Calculated properties

mBEEF predicts that rhombohedral Hf3S2SeTe3 [R3] ((0001) in-plane biaxial strain of -3%) has a density of states within about 0.2 eV of the Fermi level of 0.242 states/eV per atom.
vdW-DF3-opt2 predicts that trigonal BaCaGe2Zn2 [P-3m1] has a density of states within about 0.2 eV of the Fermi level of 0.209 states/eV per atom.
PBEsol predicts that Al4ZnGa [P4/mmm] (on the lattice of Mg4ZnGa) has a density of states within about 0.2 eV of the Fermi level of 0.467 states/eV per atom, a Drude plasma energy (mean over directions) of 11.00 eV, a Drude plasma energy (in the basal plane) of 11.18 eV, a Drude plasma energy (along c) of 10.64 eV, a resistivity times mean free path, ρλ (mean over directions) of 5.937 10⁻¹⁶ Ω m² and a resistivity times mean free path, ρλ (in the basal plane) of 5.802 10⁻¹⁶ Ω m².
PBEsol gives HfWSi [Fmmm] a density of states within about 0.2 eV of the Fermi level of 0.637 states/eV per atom, a shear modulus (Hill average) of 118.5 GPa, a Young's modulus (Hill average) of 299.2 GPa, a Drude plasma energy (mean over directions) of 3.797 eV, a resistivity times mean free path, ρλ (mean over directions) of 14.27 10⁻¹⁶ Ω m² and a Poisson's ratio (Hill average) of 0.262.